When NaGaGe (P6₃/mmc) is calculated with GGA-PBEsol, the shear modulus (Hill average) is 23.76 GPa, the Young's modulus (Hill average) is 57.88 GPa, the elastic constant C11 is 133.1 GPa, the elastic constant C12 is 36.96 GPa and the elastic constant C13 is 5.98 GPa.

We ran PET-OMat-S (machine-learned potential) on YHfGa₆ (P4/mmm) and found that its shear modulus (Hill average) is 33.07 GPa, its Young's modulus (Hill average) is 85.64 GPa, its elastic constant C11 is 122.7 GPa, its elastic constant C12 is 48.11 GPa, its elastic constant C13 is 43.31 GPa and its elastic constant C33 is 112.2 GPa.

When GaAl2BAs4 (P3m1) is calculated with GGA-PBEsol, the shear modulus (Hill average) is 43.80 GPa, the Young's modulus (Hill average) is 110.9 GPa, the elastic constant C11 is 135.8 GPa, the elastic constant C12 is 50.52 GPa, the elastic constant C13 is 37.62 GPa and the elastic constant C33 is 190.4 GPa.

When Cs2PbZn2Se4 (C2/m) is calculated with MACE-MPA-0+D3(BJ) (machine-learned potential), the shear modulus (Hill average) is 16.23 GPa, the Young's modulus (Hill average) is 40.92 GPa, the Poisson's ratio (Hill average) is 0.260, the longitudinal speed of sound in a polycrystal is 2.994 km/s, the transverse speed of sound in a polycrystal is 1.705 km/s and the elastic Debye temperature is 180.8 K.

We ran MACE-MPA-0 (machine-learned potential) on ordered Al₀.₆Ga₀.₄As (R3m) and found that its shear modulus (Hill average) is 34.47 GPa, its Young's modulus (Hill average) is 89.94 GPa, its elastic constant C11 is 133.2 GPa, its elastic constant C12 is 55.04 GPa, its elastic constant C13 is 43.51 GPa and its elastic constant C33 is 139.3 GPa.

When CoPdZn₂N (P4/mmm) is calculated with MACE-MPA-0 (machine-learned potential), the shear modulus (Hill average) is 35.60 GPa, the Young's modulus (Hill average) is 98.11 GPa, the elastic constant C11 is 155.8 GPa, the elastic constant C12 is 91.92 GPa, the elastic constant C13 is 131.2 GPa and the elastic constant C33 is 281.8 GPa.

When In2WO6 (P-31m) is calculated with HSE12+SOC, the shear modulus (Hill average) is 109.7 GPa, the Young's modulus (Hill average) is 283.1 GPa, the elastic constant C11 is 369.7 GPa, the elastic constant C12 is 165.8 GPa, the elastic constant C13 is 162.8 GPa and the elastic constant C33 is 314.7 GPa.

We ran Stillinger-Weber (force field) on HgZn3TeS3 (Cm) and found that its shear modulus (Hill average) is 29.25 GPa, its Young's modulus (Hill average) is 77.98 GPa, its highest zone-centre vibration of the computed cell is 430.8 cm⁻¹, its energy of mixing from HgZn3S4 and HgZn3Te4 in the Cm structure is 29.15 meV/atom, its Poisson's ratio (Hill average) is 0.333 and its longitudinal speed of sound in a polycrystal is 4.606 km/s.

When Ti2Cu3Ga (R-3m) is calculated with PET-OMat-S (machine-learned potential), the shear modulus (Hill average) is 57.11 GPa, the Young's modulus (Hill average) is 147.6 GPa, the elastic constant C11 is 201.1 GPa, the elastic constant C12 is 79.02 GPa, the elastic constant C13 is 78.52 GPa and the elastic constant C33 is 192.9 GPa.

When ordered Rb₀.₈K₀.₂H (R3̄m) is calculated with PET-OMat-S (machine-learned potential), the shear modulus (Hill average) is 8.83 GPa, the Young's modulus (Hill average) is 20.97 GPa, the elastic constant C11 is 22.72 GPa, the elastic constant C12 is 5.27 GPa, the elastic constant C13 is 5.55 GPa and the elastic constant C33 is 22.19 GPa.

When Ti10PbSi (C2/m) is calculated with PET-OMAD-S (machine-learned potential), the shear modulus (Hill average) is 33.69 GPa, the Young's modulus (Hill average) is 91.97 GPa, the highest zone-centre vibration of the computed cell is 274.9 cm⁻¹, the energy of mixing from Ti5Si and Ti5Pb in the Cmmm structure is 20.14 meV/atom, the Poisson's ratio (Hill average) is 0.365 and the longitudinal speed of sound in a polycrystal is 5.166 km/s.

When ordered Mg₀.₅Hg₀.₅GeTe₂ (P2/m) is calculated with PET-OMat-S (machine-learned potential), the shear modulus (Hill average) is 16.70 GPa, the Young's modulus (Hill average) is 44.53 GPa, the Poisson's ratio (Hill average) is 0.333, the longitudinal speed of sound in a polycrystal is 3.182 km/s, the transverse speed of sound in a polycrystal is 1.592 km/s and the elastic Debye temperature is 175.6 K.